Computed values

HSE06+D3 predicts that ZrOTe in P4/nmm has a theoretical smallest direct band-gap energy Eg,dir of 1.32 eV, a theoretical band-gap energy (incl. SOC) of 0.89 eV, a density ρ of 7.05 g/cm³ and an energy relative to competing phases of 4 meV per atom.
DFT-HSE06 predicts that Al₂GeTe in Pmc2₁ has a theoretical smallest direct band-gap energy Eg,dir of 1.73 eV.